Computed values

DFT-r2SCAN gives BiTi8O7 (Cmmm) a mean atoms-in-molecules (AIM) charge on Bi of -0.99 e, a mean atoms-in-molecules (AIM) charge on Ti of 1.33 e and a mean atoms-in-molecules (AIM) charge on O of -1.38 e.
DFT-r2SCAN gives CoPd6Cu3 (P2_1/m) a magnetic moment per atom of 0.00 Bohr magnetons per atom.